First-principles data

r²SCAN+rVV10 run on otherwise hydrogen-covered germanium (110) face, loss peak (mostly the Ge-H stretch of GeH bonded to three Ge; the lower in wavenumber of 2 such) in the infrared difference spectrum (after less before, reacting groups only, field normal to the surface, 20 cm-1 line width) of the step B2H6(g) → BH3* + BH3(g) (at two bonded surface atoms (bare Ge and bare Ge)), 1.4 nm² per periodic cell (remark: not checked against measurements; the product may have lower forms) finished: equivalent single-line IR intensity of the bleach (peak-height basis, per cell) = 17 km/mol
r²SCAN+rVV10 run on OH-terminated α-Al2O3(0001) with 15.3 bridging OH nm⁻², loss peak (mostly the rock of CH3 bonded to N) in the infrared difference spectrum (after less before, reacting groups only, field normal to the surface, 20 cm-1 line width) of the step O-H* + O-SiMe2(NMe2)* → (O)2SiMe2* + HNMe2 (earlier: SiMe2(NMe2)2 binds at O-H and loses NMe2 as HNMe2), 1.4 nm² per periodic cell (remark: not checked against measurements; the product may have lower forms) finished: equivalent single-line IR intensity of the bleach (peak-height basis, per cell) = 4.3 km/mol
r²SCAN+rVV10 run on amorphous InGaZnO4 with 6.9 OH/nm², loss peak (mostly the O-H stretch of weakly hydrogen-bonded OH bonded to Ga) in the infrared difference spectrum (after less before, reacting groups only, field normal to the surface, 20 cm-1 line width) of the step O-GaMe2* + H2O → O-GaMe(OH)* + CH4 (earlier: GaMe3 binds at O-H and loses Me as CH4), 1.2 nm² per periodic cell (remark: not checked against measurements; one small patch, and a learned potential made the glass; the product may have lower forms) finished: equivalent single-line IR intensity of the bleach (peak-height basis, per cell) = 1.2 km/mol
r²SCAN+rVV10 run on hydroxylated hexagonal La2O3(0001) at a coverage of 10.0 OH per nm², loss peak (mostly the O-H stretch of OH bonded to three La) in the infrared difference spectrum (after less before, reacting groups only, field normal to the surface, 20 cm-1 line width) of the step O-H* + HfCl4 → O-HfCl3* + HCl, 1.2 nm² per periodic cell (remark: not checked against measurements; one of several forms of this termination; the product may have lower forms) finished: equivalent single-line IR intensity of the bleach (peak-height basis, per cell) = 12 km/mol
r²SCAN+rVV10 run on (101) surface of α-cristobalite SiO2 with 4.9 Q³ silanols/nm², loss peak (mostly the O-H stretch of weakly hydrogen-bonded OH bonded to Si; the lower in wavenumber of 2 such) in the infrared difference spectrum (after less before, reacting groups only, field normal to the surface, 20 cm-1 line width) of the step O-Hf(C5H5)2Cl* + H2O → O-Hf(C5H5)2(OH)* + HCl (earlier: HfCp2Cl2 binds at O-H and loses Cl as HCl), 1.6 nm² per periodic cell (remark: not checked against measurements; the product may have lower forms) finished: equivalent single-line IR intensity of the bleach (peak-height basis, per cell) = 100 km/mol
r²SCAN+rVV10 run on β-Si3N4(0001) with 6.0 NH2 and 6.0 NH per nm², loss peak (mostly the N-H stretch of weakly hydrogen-bonded NH bonded to two Si) in the infrared difference spectrum (after less before, reacting groups only, field normal to the surface, 20 cm-1 line width) of the step N-HfCl3* + N2H4 → N-HfCl2(NHNH2)* + HCl (earlier: HfCl4 binds at N-H and loses Cl as HCl), 1.5 nm² cell (remark: not checked against measurements; the product may have lower forms) finished: equivalent single-line IR intensity of the bleach (peak-height basis, per cell) = 17 km/mol
r²SCAN+rVV10 run on 2×1-reconstructed (100) face of silicon with one hydrogen atom chemisorbed on every dimer atom, loss peak (mostly the Si-H stretch of SiH bonded to three Si) in the infrared difference spectrum (after less before, reacting groups only, field normal to the surface, 20 cm-1 line width) of the step Si-H* + Hf(OMe)4 → Si-Hf(OMe)3* + MeOH, 1.2 nm² per periodic cell (remark: not checked against measurements; the product may have lower forms) finished: equivalent single-line IR intensity of the bleach (peak-height basis, per cell) = 69 km/mol